Crystal & Symmetry & System & Theory & Calculated band gap [eV] \\
\hline
TaRu3Co2Al4 & Amm2 & (010) surface, 6.3 Å film & r²SCAN & 0.00 \\